Calculated properties

crystal  case  method  remark  log10 of the rate constant in cm³ molecule⁻¹ s⁻¹ (100 °C, high-pressure limit)  log10 of the rate constant in cm³ molecule⁻¹ s⁻¹ (200 °C, high-pressure limit)  log10 of the rate constant in cm³ molecule⁻¹ s⁻¹ (300 °C, high-pressure limit)  log10 of the rate constant in cm³ molecule⁻¹ s⁻¹ (400 °C, high-pressure limit)
gas-phase reaction H2O + cyclo[OSiH2OSiH2OSiH2] → HOSiH2OSiH2OSiH2OH  second reactant: a molecular model of a siloxane ring of three Si; surface modeled: silica  transition-state theory with Eckart tunneling on ωB97M-V//ωB97X-D3(BJ)  not checked against measurements  -27.7  -24.5  -22.4  -20.9